Computed values

## gaseous tBuBr, name: tert-butyl bromide
CCSD(T)//ωB97X-D3(BJ) results
remark: not checked against measurements
adiabatic ionization energy (the cation is in loosely held pieces): 9.63 eV
adiabatic electron affinity (the anion is in loosely held pieces): 0.58 eV
anion vertical detachment energy (the anion is in loosely held pieces): 3.27 eV

## stepped 4H-SiC(0001) surface with bilayer steps, H-terminated except at the reaction site, reaction Cl* + H* → HCl(g) (recombinative desorption) at an atom of a step's edge and the lower terrace's nearest (C-Cl and Si-H), A = 2.62 nm² per surface cell
RPBE//r2SCAN+rVV10 results
remark: r2SCAN+rVV10 missed its lab check on barriers
activation barrier: 2.16 eV
reverse barrier (from an intermediate): 0.28 eV
overall barrier (largest rise from any state to a later one, desorption included): 2.16 eV